DFT results

- Si-I, substitutional Pt atom, charge +1, spin 1/2, about C3v symmetry, nucleus: Si with 3 Si at 2.35 to 2.36 Å and 1 Pt at 2.37 Å, with the most spin: HSE06 (remark: the isotropic part lacks core polarization) isotropic ²⁹Si hyperfine coupling a -81.1 MHz, axial ²⁹Si hyperfine coupling b (A∥ = a + 2b) -28.9 MHz
- zinc-blende SiGe, germanium–silicon divacancy, an ordered alloy, charge -3, spin 1/2, about C1 symmetry, nucleus: Si with 3 Ge at 2.41 to 2.51 Å, 5.55 Å from the atom with the most spin: r²SCAN on HSE06 geometries (remark: sensitive to the k-mesh; rough, as it's sensitive to the k-mesh; the isotropic part lacks core polarization) isotropic ²⁹Si hyperfine coupling a 33.3 MHz, axial ²⁹Si hyperfine coupling b (A∥ = a + 2b) 0.35 MHz